{"formula": "orthorhombic ordered Cs0.5Rb0.5NaSe0.5S0.5", "sg": "Imm2, #44", "xc": "LDA", "remark": "doubtful: it includes the strain energy of another functional's geometry", "ΔH_mix relative to CsRbNa2S2 (P4mm) and CsRbNa2Se2 (P4mm) [meV/atom]": 4.357}